{"compound": "Rh", "space_group": "Fm3̄m, no. 225", "system": "step running along the [011] direction on the (100) facet, no reconstruction, monolayer-high", "method": "PBEsol", "remark": "not checked against measurements; fitted to a few narrow terraces", "step-step repulsion strength A (energy per length A/w² at step spacing w) [meV Å]": 163}